Simulation summary

At the r2SCAN+rVV10 level, a film of AgGaS2(101) (I-42d) on AgAlTe2(101) (I-42d) shows a work of separation of 0.66 J/m², a shortest distance across of 2.32 Å and an interface dipole of -0.06 eV.
According to r2SCAN+rVV10, P63/mmc Er(0001) on I4/mmm Ca4P2O(001) (remark: this method failed a lab check: work of separation) has a work of separation of 1.12 J/m².
At the r2SCAN+rVV10 level, R-3m YOF(0001) on Pnma GeS(100) shows a work of separation of 0.28 J/m², a shortest distance across of 2.89 Å and an interface dipole of 0.06 eV.
At the r2SCAN+rVV10 level, a film of YSi2(10-10) (P6/mmm) on SrRuO3(010) (Pnma) shows a work of separation of 3.28 J/m², a shortest distance across of 1.73 Å and a contact potential of -0.26 eV.
At the r2SCAN+rVV10 level, the Fe(110)–YF3(001) (β-YF3 structure) interface (remark: this method failed a lab check: a work of adhesion's change between two substrates) shows a work of separation of 0.87 J/m², a work of adhesion (at most twice the metal's surface energy) of 0.87 J/m² and a contact angle of 134 degrees.
At the r2SCAN+rVV10 level, a film of Ti3SiC2(0001) (P63/mmc) on SrHCl(001) (P4/nmm) (remark: this method failed a lab check: work of separation) shows a work of separation of 0.94 J/m².
According to r2SCAN+rVV10, a film of TaB2(0001) (P6/mmm) on CuBr(110) (F-43m) (remark: this method failed a lab check: work of separation) has a work of separation of 2.34 J/m².
According to r2SCAN+rVV10, the TiAl(101)–Al2O3(0001) (corundum structure) interface (remark: this method failed a lab check: a work of adhesion's change between two substrates) has a work of separation of 1.52 J/m², a work of adhesion (at most twice the metal's surface energy) of 1.52 J/m² and a contact angle of 105 degrees.
According to r2SCAN+rVV10, Pnma Ni2Si(001) on P41212 TeO2(100) (remark: this method failed a lab check: work of separation) has a work of separation of 2.01 J/m².
At the r2SCAN+rVV10 level, Pd(111) on Zr-ended CaZrO3(010) (orthorhombic perovskite structure) (remark: this method failed a lab check: a work of adhesion's change between two substrates) shows a work of separation of 1.56 J/m², a work of adhesion (at most twice the metal's surface energy) of 1.56 J/m² and a contact angle of 100 degrees.
According to r2SCAN+rVV10, the Cr(110)–Mo-terminated SrMoO3(001) (cubic perovskite structure) interface has a work of separation of 2.66 J/m², a work of adhesion (at most twice the metal's surface energy) of 2.66 J/m², a contact angle of 99 degrees and a spacing of 1.48 Å.
According to r2SCAN+rVV10, a film of ZrSi2(021) (Cmcm) on CuAl2(110) (I4/mcm) has a work of separation of 2.15 J/m², a shortest distance across of 2.37 Å and a contact potential of 0.37 eV.